Simulation summary

the yttrium indium ruthenium oxide YInRu<sub>2</sub>O<sub>7</sub> (Imma, no. 74) was studied in PBEsol+DMFT (remark: not the ground state), where its long-time d-shell moment in the paramagnet (maximum over sites) equals 1.713 μ_B and its maximum instantaneous local moment of a d shell equals 2.098 μ_B. the strontium ruthenium sulfide Sr<sub>2</sub>RuS<sub>4</sub> (I4/mmm, no. 139) was studied in PBEsol+DMFT, where its long-time d-shell moment in the paramagnet (maximum over sites) equals 0.415 μ_B, its maximum instantaneous local moment of a d shell equals 1.560 μ_B and its quasiparticle mass enhancement equals 1.312. intermetallic RuCo<sub>6</sub>Ag<sub>3</sub> (P3m1, no. 156) was studied in PBEsol+DMFT, where its long-time d-shell moment in the paramagnet (maximum over sites) equals 1.033 μ_B, its maximum instantaneous local moment of a d shell equals 1.693 μ_B and its quasiparticle mass enhancement equals 2.447. Within PBEsol+DMFT, the silver copper oxide AgCu<sub>2</sub>O<sub>4</sub> (P-1, no. 2) (P-1 order with 67% unlike pairs) is found to have a long-time d-shell moment in the paramagnet (maximum over sites) of 0.214 μ_B, a maximum instantaneous local moment of a d shell of 0.837 μ_B and a quasiparticle mass enhancement of 1.572. Ta4VW5 (P4/mmm) was studied in PBEsol+DMFT, where its long-time d-shell moment in the paramagnet (maximum over sites) equals 0.138 μ_B, its maximum instantaneous local moment of a d shell equals 1.787 μ_B and its quasiparticle mass enhancement equals 1.033. Within PBEsol+DMFT, the magnesium vanadium oxide MgV<sub>2</sub>O<sub>4</sub> (Cmcm, no. 63) (remark: not the ground state) is found to have a long-time d-shell moment in the paramagnet (maximum over sites) of 1.588 μ_B, a maximum instantaneous local moment of a d shell of 2.033 μ_B and a quasiparticle mass enhancement of 4.338. the calcium ruthenium silicide CaRuSi<sub>3</sub> (Cmmm, no. 65) was studied in PBEsol+DMFT, where its long-time d-shell moment in the paramagnet (maximum over sites) equals 0.095 μ_B, its maximum instantaneous local moment of a d shell equals 1.381 μ_B and its quasiparticle mass enhancement equals 1.059. intermetallic FeZn<sub>6</sub> (Fm-3m, no. 225) (+3% biaxial strain in the (111) plane) was studied in PBEsol+DMFT, where its long-time d-shell moment in the paramagnet (maximum over sites) equals 0.551 μ_B, its maximum instantaneous local moment of a d shell equals 1.767 μ_B and its quasiparticle mass enhancement equals 1.444. Within PBEsol+DMFT, CoAl<sub>2</sub>SO<sub>8</sub> (Cmmm, no. 65) (-0.8% biaxial strain in the (001) plane) is found to have a long-time d-shell moment in the paramagnet (maximum over sites) of 0.947 μ_B and a maximum instantaneous local moment of a d shell of 1.504 μ_B. intermetallic TaRhAu (I4mm, no. 107) (-3.6% biaxial strain in the (001) plane) was studied in PBEsol+DMFT, where its long-time d-shell moment in the paramagnet (maximum over sites) equals 0.055 μ_B, its maximum instantaneous local moment of a d shell equals 1.223 μ_B and its quasiparticle mass enhancement equals 1.039. the hafnium vanadium chromium nitride Hf<sub>2</sub>VCr<sub>2</sub>N<sub>5</sub> (R3m, no. 160) was studied in PBEsol+DMFT, where its long-time d-shell moment in the paramagnet (maximum over sites) equals 1.813 μ_B and its maximum instantaneous local moment of a d shell equals 2.377 μ_B. the magnesium iron cobalt carbide Mg<sub>6</sub>FeCoC<sub>8</sub> (P-1, no. 2) was studied in PBEsol+DMFT, where its long-time d-shell moment in the paramagnet (maximum over sites) equals 1.005 μ_B, its maximum instantaneous local moment of a d shell equals 1.786 μ_B and its quasiparticle mass enhancement equals 2.716. Within PBEsol+DMFT, Mo2Co5Rh (Amm2) (+2% biaxial strain in the (010) plane) is found to have a long-time d-shell moment in the paramagnet (maximum over sites) of 0.317 μ_B, a maximum instantaneous local moment of a d shell of 1.782 μ_B and a quasiparticle mass enhancement of 1.571. Within PBEsol+DMFT, the cobalt platinum arsenide CoPtAs (P4/nmm, no. 129) (on the lattice of CoNiAs) is found to have a long-time d-shell moment in the paramagnet (maximum over sites) of 0.050 μ_B, a maximum instantaneous local moment of a d shell of 1.318 μ_B and a quasiparticle mass enhancement of 1.161. intermetallic Rh<sub>3</sub>Ni<sub>5</sub> (Cmmm, no. 65) was studied in PBEsol+DMFT, where its long-time d-shell moment in the paramagnet (maximum over sites) equals 0.288 μ_B, its maximum instantaneous local moment of a d shell equals 1.280 μ_B and its quasiparticle mass enhancement equals 1.711. Within PBEsol+DMFT, the titanium zinc nitride Ti<sub>3</sub>ZnN<sub>2</sub> (P6<sub>3</sub>/mmc, no. 194) is found to have a long-time d-shell moment in the paramagnet (maximum over sites) of 0.129 μ_B, a maximum instantaneous local moment of a d shell of 1.544 μ_B and a quasiparticle mass enhancement of 1.193.